Simulation summary

Within transition-state theory on rev-vdW-DF2//r2SCAN+rVV10, the etch step (*O)2(*S)SiF + H2O(g) → (*O)(*S)SiF(OH) + *OH (H2O breaking the Si-O back bond; S in place of one of the site's O neighbours) on silanol-terminated alpha-cristobalite SiO2 (101) surface, 4.9 OH nm⁻², all single silanols (1.63 nm² slab cell) (remark: r2SCAN+rVV10 missed its lab check on barriers) is found to have a log10(rate/s⁻¹) per free site, from the gas at 1 Torr and 25 °C of -17.7, a log10(rate/s⁻¹) per free site, from the gas at 1 Torr and 250 °C of -9.3, a log10(rate/s⁻¹) per free site, from the gas at 1 Torr and 600 °C of -4.8, a log10 k_ads→TS (s⁻¹) at 25 °C, adsorbed state as reactant of -16.5, a log10 k_ads→TS (s⁻¹) at 250 °C, adsorbed state as reactant of -4.4 and a log10 k_ads→TS (s⁻¹) at 600 °C, adsorbed state as reactant of 2.0.